First-principles data

r2SCAN meta-GGA predicts that Sr2Rh5Ga4 (Fmmm) has a density of states at the Fermi energy of 0.47 per eV per atom. r2SCAN meta-GGA predicts that YMn6In6 (Imm2) has a number of electrons in occupied 4d states per Y atom of 2.3, a DOS-weighted average of E − EF over occupied Y 4d states of -2.28 eV, a number of electrons in occupied 3d states per Mn atom of 5.6, a DOS-weighted average of E − EF over occupied Mn 3d states of -3.26 eV, a number of electrons in occupied 5s states per In atom of 1.3 and a DOS-weighted average of E − EF over occupied In 5s states of -5.81 eV.